DFT results

We ran hybrid DFT (HSE06) on gold on the iridium site (next to 1 Cr and 11 Ir) in CrIr8 (I4/mmm, No. 139) (substituted fraction x = 1/24) (remark: doubtful: it includes the strain energy of another functional's geometry) and found that its ΔE_sub is 1.21 eV. When bismuth on the tellurium site (site 1 of 2) in CsRbAg2ZrTe4 (P2, No. 3) (substituted fraction x = 1/16) is calculated with DFT (r2SCAN), the ΔE_sub is 2.02 eV. When bismuth on the tellurium site (site 1 of 2) in Cd3Hg3S4Te2 (P3m1, No. 156) (substituted fraction x = 1/6) is calculated with DFT-LDA (remark: doubtful: it includes the strain energy of another functional's geometry), the ΔE_sub is 1.02 eV. When Pb substituting for V in CaV2O5 (P21/m) (1 in 8) is calculated with r2SCAN+rVV10 (remark: doubtful: it includes the strain energy of another functional's geometry), the ΔE_sub is 5.37 eV. When bismuth on the silicon site in linzhiite (FeSi2) (substituted fraction x = 1/16) is calculated with r2SCAN+rVV10, the ΔE_sub is 3.44 eV. We ran DFT (r2SCAN) on lead on the indium site (site 3 of 3) in Sc4In3N7 (Imm2, No. 44) (substituted fraction x = 1/6) and found that its ΔE_sub is 2.70 eV. We ran hybrid DFT (HSE06) on bromine on the tellurium site in A15 Nb3Te (substituted fraction x = 1/16) and found that its ΔE_sub is 3.03 eV. When Mg substituting for Ti in baddeleyite-type TiO2 (P21/c) (1 in 8) is calculated with MACE-MPA-0+D3(BJ) (machine-learned potential), the ΔE_sub is 4.52 eV. When gold on the mercury site in ordered Hg0.25Zn0.75O (Pmn21, No. 31) (substituted fraction x = 1/4) is calculated with DFT (PBEsol), the ΔE_sub is 1.99 eV. When Pb substituting for Al in hcp Al (P63/mmc) (1 in 48) is calculated with DFT-LDA (remark: doubtful: it includes the strain energy of another functional's geometry), the ΔE_sub is 1.41 eV. We ran hybrid DFT (HSE06) on Zn substituting for Si in GdIr2Si2 (I4/mmm) (1 in 10) (remark: not the ground state) and found that its ΔE_sub is 1.50 eV. We ran DFT (PBEsol) on scandium on the aluminum site in Co2AlSi2 (P-3m1, No. 164) (substituted fraction x = 1/9) and found that its ΔE_sub is 0.47 eV.